DFT (LDA) gives SnSi$_{5}$ [C222] (at the lattice parameters of GeSi$_{5}$) (remark: doubtful: the gap is so narrow that the bands may be crossed or inverted) a calculated smallest valence-to-conduction band gap at the same k-point of 0.248 eV.